Computed values

[r2SCAN+rVV10] Al₀.₇₅Sc₀.₂₅N in the flat-layer P6_3/mmc-type hexagonal structure (planarity imposed), 50% of cation sites occupied by Ga, zero external stress, random alloy modelled by one Ga₂₄Sc₁₂Al₁₂N₄₈ SQS: average volume per cation = 22.43 Å³, axial ratio c/a = 1.309
[r2SCAN+rVV10] wurtzite Al0.75Sc0.25N with B on 8.33% of the cation sites, (0001) film at +3% biaxial strain, one quasi-random Al32Sc12B4N48 cell, uniform polarization reversal through the layered hexagonal structure: transition-state cell volume normalized per cation site = 20.81 Å³, c/a ratio at the saddle point = 1.334, calculated Eg (at the transition state) = 1.96 eV
[r2SCAN+rVV10] polar Pca2₁ HfO₂ with cation-site fractions of 12.5% Sc and 12.5% Nb, at zero stress, one Hf₂₄Sc₄Nb₄O₆₄ SQS realization, spatially uniform switching, roles of polar and spacer layers exchanged: transition-state cell volume normalized per cation site = 34.68 Å³, calculated Eg (at the transition state) = 3.84 eV
[r2SCAN+rVV10] Y-doped t-ZrO₂ (P42/nmc, 6.25% cation substitution, 1.56% of O sites vacant for charge compensation, dopants filling successive cation planes normal to the polar-phase c axis), fully relaxed Zr₃₀Y₂O₆₃ supercell: average volume per cation = 33.70 Å³
[r2SCAN+rVV10] (Li, Sc)-codoped w-ZnO with Li on 25% and Sc on 25% of cation sites, zero external stress, random alloy modelled by one Zn₂₄Li₁₂Sc₁₂O₄₈ SQS: average volume per cation = 23.19 Å³, axial ratio c/a = 1.364, mean internal coordinate u = 0.4394
[r2SCAN+rVV10] wurtzite AlN with 41.7% Y on the cation sublattice, zero external stress, random alloy modelled by one Al₂₈Y₂₀N₄₈ SQS: average volume per cation = 26.28 Å³, axial ratio c/a = 1.524, mean internal coordinate u = 0.3967
[r2SCAN+rVV10] wurtzite AlN with Hf on 18.8% of the cation sites and compensating vacancies on 6.25% of the cation sites, stress-free, one quasi-random Al36Hf9N48 cell: average volume per cation = 22.17 Å³, axial ratio c/a = 1.536, mean internal coordinate u = 0.3997
[r2SCAN+rVV10] polar o-HfO₂ with 12.5% of the cations replaced by Fe and 3.12% of the O sites left vacant as compensation, zero external stress, random alloy modelled by one Hf₂₈Fe₄O₆₂ SQS: average volume per cation = 32.94 Å³, mean anion polar displacement (fluorite reference) = 0.215 Å, net spin moment per supercell from a spin-parallel start = 20 μ_B
[r2SCAN+rVV10] polar o-HfO₂ with 3.12% of the cations replaced by Ca and 1.56% of the O sites left vacant as compensation, (111) layer, +2% biaxial strain, one quasi-random Hf₃₁CaO₆₃ structure, lowest polarization-inversion path found with no constraint on the path, 32 formula units: transition-state cell volume normalized per cation site = 33.86 Å³, calculated Eg (at the transition state) = 4.41 eV
[r2SCAN+rVV10] polar orthorhombic (Pca21) HfO2 with Sr on 6.25% of the cation sites and compensating vacancies on 3.12% of the O sites, stress-free, one quasi-random Hf30Sr2O62 cell: average volume per cation = 33.62 Å³, mean anion polar displacement (fluorite reference) = 0.279 Å
[r2SCAN+rVV10] HfO₂ + 6.25 at.% Sc (cation basis), orthorhombic Pbca, antipolar, with 1.56% of O sites empty to balance the dopant charge, Hf₃₀Sc₂O₆₃ SQS supercell, one configuration, matched to the polar phase's (001) plane at -3% biaxial strain, own lowest-energy orientation: average volume per cation = 32.45 Å³, in-plane film stress, averaged over the two in-plane directions (tensile > 0) = -4.4 GPa
[r2SCAN+rVV10] (Ca, Sn)-codoped w-GaN with Ca on 16.7% and Sn on 16.7% of cation sites, zero external stress, random alloy modelled by one Ga₃₂Ca₈Sn₈N₄₈ SQS: average volume per cation = 25.68 Å³, axial ratio c/a = 1.607, mean internal coordinate u = 0.3806